Computed values

According to B3LYP, Ca7 O32 Pt1 Zn24 [P1] has a density of 4.93 g cm⁻³. At the r²SCAN+rVV10 level, Bi31 Ca16 Lu1 O64 [Cm] shows a density of 7.32 g cm⁻³ and a cohesive energy of the solid of 4.64 eV/atom. At the r²SCAN+rVV10 level, Ge1 Hg1 S1 (010) [Pmmn] (remark: perhaps lowered by a distortion) shows a specific surface energy of 0.3 J m-2. At the rev-vdW-DF2 level, monoclinic NbTe2 [C2/m] shows an enthalpy of formation of -0.5 eV/atom. According to HSE, Cd1 Mg2 S3 [Cmc21] has a computed E_g^dir of 3.74 eV and a computed E_g^SOC of 3.72 eV. According to r²SCAN, a neutral gallium vacancy (VGa) in Ga1 La1 Te2 [Pmc21] has a change in total supercell magnetisation on introducing a vacancy of 0.00 μ_B. According to r²SCAN, Ge1 Sc2 Zn3 [Pmc21] has an enthalpy of formation of -0.5 eV/atom. According to r²SCAN+rVV10, Bi1 Pr2 Te1 [I41/amd] has an enthalpy of formation of -1.5 eV/atom. At the HSE level, Mg2HgZnS4 [I-42m] shows a magnetic moment of 0.0 μB per atom. According to GGA-PBEsol, Al1 Fe1 Si2 [Cmcm] has a density of 4.51 g cm⁻³ and a Fermi-level density of states of 0.39 per eV per atom. According to r²SCAN, Nb2 O6 Ti1 [P321] has a computed energy gap of 0.0 eV. According to r²SCAN+rVV10, Na2 O1 Sb2 Ti2 [I4/mmm] has a largest local moment of 0.52 μ_B, a magnetic polarization J of 0.00 T, a magnitude of the spin polarisation P at the Fermi energy of 0.00 % and a min(E_non-FM) − E_FM of -24 meV per magnetic atom. According to r²SCAN, spinel CuCr2Te4 (100) (remark: on the second side of (100), O next to Cr, H to Te) has a r2SCAN dissociative adsorption energy of H2O (adjacent fragments) of 0.48 eV. According to r²SCAN+rVV10, the (011) surface plane of yttrium pyrogermanate (Y2Ge2O7) [P21/m] has a specific surface energy of 1.2 J m-2. According to HSE06+D3, Ag1 As2 In3 Se2 [P-4m2] has an enthalpy of formation of -0.4 eV/atom. At the r²SCAN level, a neutral tungsten vacancy (VW) in O6 Sc2 W1 [Pbcn] shows a change in total supercell magnetisation on introducing a vacancy of 0.00 μ_B.